First-principles data

gaseous GaF3(thf) (name: trifluoro(tetrahydrofuran)gallium) was studied in binary-encounter-Bethe (BEB) theory on G0W0 levels//ωB97X-D3(BJ) (remark: this method missed its lab check), where its peak total electron-impact ionization cross section equals 17.4 Å².
gaseous TeH(SMe) (name: hydrido(methanethiolato)tellurium) was studied in binary-encounter-Bethe (BEB) theory on G0W0 levels//ωB97X-D3(BJ) (remark: this method missed its lab check), where its peak total electron-impact ionization cross section equals 13.4 Å².
gaseous Mo(vtms)(CO)4 (name: tetracarbonyl(vinyltrimethylsilane)molybdenum) was studied in binary-encounter-Bethe (BEB) theory on Hartree-Fock orbitals with an ωB97M-V threshold (remark: not checked against measurements; a structure keeps a stray imaginary mode), where its peak total electron-impact ionization cross section equals 31.3 Å² and its electron energy at the peak of the ionization cross section equals 80 eV.
Within binary-encounter-Bethe (BEB) theory on G0W0 levels//ωB97X-D3(BJ), gaseous Mo(O)H (name: hydridooxomolybdenum) (remark: not checked against measurements) is found to have a peak total electron-impact ionization cross section of 7.60 Å² and an electron energy at the peak of the ionization cross section of 74 eV.
gaseous ScI2 (name: scandium diiodide) was studied in binary-encounter-Bethe (BEB) theory on Hartree-Fock orbitals with an ωB97M-V threshold (remark: not checked against measurements; its ionization threshold is unsure), where its peak total electron-impact ionization cross section equals 14.8 Å² and its electron energy at the peak of the ionization cross section equals 53 eV.
Within binary-encounter-Bethe (BEB) theory on Hartree-Fock orbitals with an ωB97M-V threshold, gaseous GeHEt3 (name: triethylgermane) (remark: this method missed its lab check) is found to have a peak total electron-impact ionization cross section of 20.7 Å².
gaseous GeH3Me (name: methylgermane) was studied in binary-encounter-Bethe (BEB) theory on G0W0 levels//ωB97X-D3(BJ) (remark: this method missed its lab check), where its peak total electron-impact ionization cross section equals 8.04 Å².
gaseous TaCl3(OiPr)2 (name: trichlorodiisopropoxotantalum) was studied in binary-encounter-Bethe (BEB) theory on Hartree-Fock orbitals with an ωB97M-V threshold (remark: not checked against measurements), where its peak total electron-impact ionization cross section equals 30.2 Å² and its electron energy at the peak of the ionization cross section equals 78 eV.
Within binary-encounter-Bethe (BEB) theory on G0W0 levels//ωB97X-D3(BJ), gaseous RhF5 (name: rhodium pentafluoride) (remark: not checked against measurements) is found to have a peak total electron-impact ionization cross section of 10.5 Å² and an electron energy at the peak of the ionization cross section of 116 eV.
Within binary-encounter-Bethe (BEB) theory on Hartree-Fock orbitals with an ωB97M-V threshold, gaseous Ge(vinyl)3 (name: trivinylgermanium) (remark: this method missed its lab check) is found to have a peak total electron-impact ionization cross section of 18.0 Å².
gaseous GeCl2(OMe2) (name: dichloro(dimethyl ether)germanium) was studied in binary-encounter-Bethe (BEB) theory on Hartree-Fock orbitals with an ωB97M-V threshold (remark: this method missed its lab check), where its peak total electron-impact ionization cross section equals 16.5 Å².
Within binary-encounter-Bethe (BEB) theory on G0W0 levels//ωB97X-D3(BJ), gaseous Mo(NtBu)Br2 (name: dibromo(tert-butylimido)molybdenum) (remark: not checked against measurements) is found to have a peak total electron-impact ionization cross section of 27.3 Å² and an electron energy at the peak of the ionization cross section of 68 eV.
gaseous As(SMe)3 (name: tris(methanethiolato)arsine) was studied in binary-encounter-Bethe (BEB) theory on Hartree-Fock orbitals with an ωB97M-V threshold (remark: this method missed its lab check), where its peak total electron-impact ionization cross section equals 23.5 Å².
gaseous PFCl2 (name: dichlorofluorophosphine) was studied in binary-encounter-Bethe (BEB) theory on Hartree-Fock orbitals with an ωB97M-V threshold (remark: this method missed its lab check), where its peak total electron-impact ionization cross section equals 9.47 Å².
gaseous Fe(cod) (name: (1,5-cyclooctadiene)iron) was studied in binary-encounter-Bethe (BEB) theory on G0W0 levels//ωB97X-D3(BJ) (remark: not checked against measurements; spin-contaminated), where its peak total electron-impact ionization cross section equals 27.6 Å² and its electron energy at the peak of the ionization cross section equals 74 eV.
gaseous As(CF3) (name: (trifluoromethyl)arsenic) was studied in binary-encounter-Bethe (BEB) theory on Hartree-Fock orbitals with an ωB97M-V threshold (remark: this method missed its lab check), where its peak total electron-impact ionization cross section equals 7.52 Å².
gaseous Te(SH) (name: (sulfanyl)tellurium) was studied in binary-encounter-Bethe (BEB) theory on G0W0 levels//ωB97X-D3(BJ) (remark: this method missed its lab check), where its peak total electron-impact ionization cross section equals 10.2 Å².
gaseous GeCl3(NC4H8) (name: trichloro(pyrrolidino)germane) was studied in binary-encounter-Bethe (BEB) theory on Hartree-Fock orbitals with an ωB97M-V threshold (remark: this method missed its lab check), where its peak total electron-impact ionization cross section equals 22.9 Å².
gaseous CaI2 (name: calcium diiodide) was studied in binary-encounter-Bethe (BEB) theory on Hartree-Fock orbitals with an ωB97M-V threshold (remark: this method missed its lab check), where its peak total electron-impact ionization cross section equals 15.1 Å².
Within binary-encounter-Bethe (BEB) theory on G0W0 levels//ωB97X-D3(BJ), gaseous Si(CH2Ph)Cl3 (name: (benzyl)trichlorosilane) (remark: this method missed its lab check) is found to have a peak total electron-impact ionization cross section of 29.4 Å².
gaseous SiClBr2I (name: dibromochloroiodosilane) was studied in binary-encounter-Bethe (BEB) theory on G0W0 levels//ωB97X-D3(BJ) (remark: this method missed its lab check), where its peak total electron-impact ionization cross section equals 19.8 Å².
gaseous GeH3(SiH3) (name: (silyl)germane) was studied in binary-encounter-Bethe (BEB) theory on G0W0 levels//ωB97X-D3(BJ) (remark: this method missed its lab check), where its peak total electron-impact ionization cross section equals 9.70 Å².
gaseous BrO2 (name: bromine dioxide) was studied in binary-encounter-Bethe (BEB) theory on Hartree-Fock orbitals with an ωB97M-V threshold (remark: this method missed its lab check; its ionization threshold is unsure), where its peak total electron-impact ionization cross section equals 5.74 Å².
gaseous GeCl3(acac) (name: (acetylacetonato)trichlorogermane) was studied in binary-encounter-Bethe (BEB) theory on Hartree-Fock orbitals with an ωB97M-V threshold (remark: this method missed its lab check), where its peak total electron-impact ionization cross section equals 24.6 Å².
gaseous AlMe3(NCMe) (name: (acetonitrile)trimethylaluminium) was studied in binary-encounter-Bethe (BEB) theory on G0W0 levels//ωB97X-D3(BJ) (remark: this method missed its lab check), where its peak total electron-impact ionization cross section equals 20.5 Å².
gaseous GaMe(NiPr2) (name: (diisopropylamido)(methyl)gallium) was studied in binary-encounter-Bethe (BEB) theory on G0W0 levels//ωB97X-D3(BJ) (remark: this method missed its lab check), where its peak total electron-impact ionization cross section equals 27.1 Å².
Within binary-encounter-Bethe (BEB) theory on Hartree-Fock orbitals with an ωB97M-V threshold, gaseous PHMe (name: hydrido(methyl)phosphorus) (remark: this method missed its lab check) is found to have a peak total electron-impact ionization cross section of 7.18 Å².
Within binary-encounter-Bethe (BEB) theory on G0W0 levels//ωB97X-D3(BJ), gaseous BClI (name: chloroiodoboron) (remark: this method missed its lab check) is found to have a peak total electron-impact ionization cross section of 10.7 Å².
gaseous ReMe4 (name: tetramethylrhenium) was studied in binary-encounter-Bethe (BEB) theory on G0W0 levels//ωB97X-D3(BJ) (remark: not checked against measurements), where its peak total electron-impact ionization cross section equals 21.7 Å² and its electron energy at the peak of the ionization cross section equals 66 eV.
Within binary-encounter-Bethe (BEB) theory on Hartree-Fock orbitals with an ωB97M-V threshold, gaseous Cu(nacnac)(SMe2) (name: (dimethyl sulfide)(N,N'-dimethyl-2,4-pentanediiminato)copper) (remark: not checked against measurements) is found to have a peak total electron-impact ionization cross section of 32.5 Å² and an electron energy at the peak of the ionization cross section of 82 eV.
Within binary-encounter-Bethe (BEB) theory on G0W0 levels//ωB97X-D3(BJ), gaseous BF(OH2) (name: aquafluoroboron) (remark: this method missed its lab check) is found to have a peak total electron-impact ionization cross section of 5.50 Å².
Within binary-encounter-Bethe (BEB) theory on G0W0 levels//ωB97X-D3(BJ), gaseous CHF2O (name: difluoromethoxy radical) (remark: this method missed its lab check) is found to have a peak total electron-impact ionization cross section of 5.67 Å².